Simulation summary

## second TS in the aqueous Si-O bond-breaking reaction between HF and the Si(OH)3-OSi(OH)2F cluster model of SiO2, 3 further explicit waters, etchant at 1 mol/L, associative path; at this point: H transfer
ωB97M-V/SMD//B3LYP-D4 results
WBI of the Si–O bond to the leaving group: 0.37
IAO charge on the central Si atom: 1.93 e
leaving-oxygen IAO charge: -0.91 e

## second transition state in the aqueous cleavage of the Si-O bond of Si(OH)3-OSi(CH3)3 (a cluster model of a silylated oxide or low-k film) by OH⁻, 3 further explicit waters, etchant at 1 mol/L, associative path; at this point: Si-O breaks
ωB97M-V/SMD//B3LYP-D4 results
WBI of the Si–O bond to the leaving group: 0.25
IAO charge on the central Si atom: 1.88 e
leaving-oxygen IAO charge: -1.01 e

## the intermediate in the aqueous cleavage of the Si-O bond of Si(OSiH3)(OH)2-OSiH3 (a cluster model of SiO2) by acid hydrolysis with H3O⁺, 2 further explicit waters, etchant at 1 mol/L, associative path; at this point: adduct
ωB97M-V/SMD//B3LYP-D4 results
WBI of the Si–O bond to the leaving group: 0.41
IAO charge on the central Si atom: 1.90 e
leaving-oxygen IAO charge: -0.84 e

## second transition state in the aqueous cleavage of the Si-O bond of SiF3-OSn(OH)3 (a cluster model of a silicate of Sn) by water (helped by H3PO4), 3 further explicit waters, etchant at 1 mol/L, associative path; at this point: H transfer
ωB97M-V/SMD//B3LYP-D4 results
WBI of the Si–O bond to the leaving group: 0.78
IAO charge on the central Si atom: 1.99 e
leaving-oxygen IAO charge: -1.04 e

## the third transition state in the aqueous cleavage of the Si-O bond of Si(OH)F2-OH by F⁻, 3 further explicit waters, etchant at 1 mol/L, associative path; at this point: Si-O breaks and H transfer
ωB97M-V/SMD//B3LYP-D4 results
WBI of the Si–O bond to the leaving group: 0.36
IAO charge on the central Si atom: 2.00 e
leaving-oxygen IAO charge: -0.73 e

## the second transition state in the aqueous cleavage of the Si-O bond of Si(CH3)2-O in the ring Si(CH3)2O(SiH2O) (a cluster model of a low-k organosilicate) by water (helped by H3PO4), 3 further explicit waters, etchant at 1 mol/L, associative path; at this point: Si-O breaks and 2 H transfers
ωB97M-V/SMD//B3LYP-D4 results
WBI of the Si–O bond to the leaving group: 0.29
IAO charge on the central Si atom: 1.64 e
leaving-oxygen IAO charge: -0.99 e

## initial intermediate in aqueous-phase Si–O bond breaking by HF in the Si(OH)3–OSi(OH)3 cluster model of SiO2, 1 further explicit water, etchant at 1 mol/L, associative path; at this point: adduct
ωB97M-V/SMD//B3LYP-D4 results
WBI of the Si–O bond to the leaving group: 0.55
IAO charge on the central Si atom: 1.93 e
leaving-oxygen IAO charge: -1.05 e
Wiberg bond index of the newly formed Si–F bond: 0.49

## third transition state in the aqueous cleavage of the Si-O bond of SiF-O at a corner of the cube Si8O12, whose other corners bear H (a cluster model of SiO2) by HF2⁻, 3 further explicit waters, etchant at 1 mol/L, associative path; at this point: H transfer
ωB97M-V/SMD//B3LYP-D4 results
WBI of the Si–O bond to the leaving group: 0.42
IAO charge on the central Si atom: 1.92 e
leaving-oxygen IAO charge: -0.93 e